Calculated properties

| formula | system | method | remark | quadrupole coupling eQVzz/h of ⁴⁵Sc [MHz] | field-gradient asymmetry η |
|---|---|---|---|---|---|
| 4H-CSi | complex of a Mg atom occupying a Si lattice site and a Sc atom occupying a Si lattice site (Mg(Si)–Sc(Si)), 4H polytype, charge 0, spin 3/2, on the hexagonal site of Si and the quasi-cubic site of Si, about Cs symmetry, nucleus: Sc with 4 C at 2.10 to 2.15 Å, part of the defect, 2.1 Å from the atom with the most spin | HSE06 | not checked against measurements; the ground state is unsure | 9.48 | 0.50 |